Simulation summary

optB88-vdW predicts that a two-dimensional crystal of monoclinic MoSeTe [Pm] (thickness of 2 layers) (remark: doubtful) has an ionisation energy of 5.0 eV. HSE06@PBE predicts that the trigonal Zn2SSe (11-20) surface [P3m1] (3.9 Å thick film) has a computed band gap Eg of 3.9 eV.